At the DFT (PBE) level, the (100) surface of PdSeS (Pca21) (11.6 Å film) (remark: doubtful: it includes the strain energy of another functional's geometry) shows a surface formation energy of 0.5 J/m². According to PET-MAD-S 1.6 (machine-learned potential), the (11-20) surface of 2H-CuInO2 (P63/mmc) (5.0 Å film) has a surface formation energy of 1.1 J/m². At the RPBE level, the ordered In$_{0.5}$Ga$_{0.5}$N (100) surface (Pmn2$_1$, no. 31) (10.0-Å-thick slab) (remark: doubtful: it includes the strain energy of another functional's geometry) shows a surface formation energy of 1.1 J/m². At the DFT (PBE) level, the (110) surface of half-Heusler MgNiBi (F-43m) (8.9 Å film) shows a surface formation energy of 0.8 J/m². At the PET-OMat-S (machine-learned potential) level, the (010) surface of PdSn (Pnma) (5.9 Å film) shows a surface formation energy of 0.9 J/m². At the PET-OMat-S (machine-learned potential) level, the silver indium disulfide (11$\bar{2}$0) surface (R$\bar{3}$m, no. 166) (7.6-Å-thick slab) shows a surface formation energy of 0.1 J/m². According to DFT (PBE), the (010) surface of AgCuAl2 (Cm) (5.9 Å film) has a surface formation energy of 0.9 J/m². At the DFT (PBEsol) level, the (110) surface of fergusonite YNbO4 (C2/c) (9.5 Å film) shows a surface formation energy of 1.1 J/m². At the DFT (PBEsol) level, the CsRbSiBrI$_5$ (010) surface (Imm2, no. 44) (15.9-Å-thick slab) shows a surface formation energy of 0.1 J/m². According to DFT (PBE), the (11-20) surface of MgSnAs2 (R3m) (8.7 Å film) has a surface formation energy of 0.5 J/m². Experiment gives Ag (Fm-3m) a mean surface energy of 1.13 J/m². According to SevenNet-0 (machine-learned potential), the hcp metallic silver (0001) surface (7.1-Å-thick slab) has a surface formation energy of 0.7 J/m². At the PBE+D3(BJ) level, the copper antimony disulphide (100) surface (Pnma, no. 62) (12.0-Å-thick slab) (remark: doubtful: it includes the strain energy of another functional's geometry) shows a surface formation energy of 0.7 J/m². According to DFT (PBEsol), the Ga$_2$AlP$_2$As (010) surface (Cm, no. 8) (7.8-Å-thick slab) has a surface formation energy of 0.8 J/m². At the DFT (r2SCAN) level, the ordered In$_{0.6}$Ga$_{0.4}$P$_{0.6}$As$_{0.4}$ (11$\bar{2}$0) surface (R3m, no. 160) (8.2-Å-thick slab) (remark: doubtful: it includes the strain energy of another functional's geometry) shows a surface formation energy of 0.6 J/m². At the revPBE level, the (110) surface of IrCo2Ni (Pmmm) (8.4 Å film) (remark: not the ground state; doubtful: it includes the strain energy of another functional's geometry) shows a surface formation energy of 1.9 J/m². At the MACE-MPA-0 (machine-learned potential) level, the (100) surface of IrCoGeSi (P21) (4.7 Å film) shows a surface formation energy of 1.2 J/m². At the DFT (r2SCAN) level, the W$_2$AlN (10$\bar{1}$0) surface (P6$_3$/mmc, no. 194) (12.3-Å-thick slab) (remark: doubtful: it includes the strain energy of another functional's geometry) shows a surface formation energy of 2.6 J/m². At the MACE-MPA-0 (machine-learned potential) level, the PtPdGeSi (100) surface (Pmn2$_1$, no. 31) (3.6-Å-thick slab) shows a surface formation energy of 0.9 J/m². According to DFT (r2SCAN), the (010) surface of PtNiGe2 (Pmn21) (11.2 Å film) has a surface formation energy of 1.7 J/m². At the PET-OMat-S (machine-learned potential) level, the ordered AlAs$_{0.5}$Sb$_{0.5}$ (11$\bar{2}$0) surface (R3m, no. 160) (8.4-Å-thick slab) shows a surface formation energy of 0.5 J/m². At the DFT (r2SCAN) level, the SrCu$_2$N$_2$ (110) surface (P2/m, no. 10) (5.0-Å-thick slab) shows a surface formation energy of 0.2 J/m². At the DFT (PBEsol) level, the PdNiSi$_2$ (010) surface (Pmn2$_1$, no. 31) (16.1-Å-thick slab) shows a surface formation energy of 1.9 J/m². According to SevenNet-0 (machine-learned potential), the Ni$_3$Sn$_2$Sb$_2$ (001) surface (C2/m, no. 12) (10.4-Å-thick slab) has a surface formation energy of 0.5 J/m². According to DFT (PBE), the TiPtSi$_2$ (100) surface (Pmn2$_1$, no. 31) (7.1-Å-thick slab) has a surface formation energy of 1.3 J/m².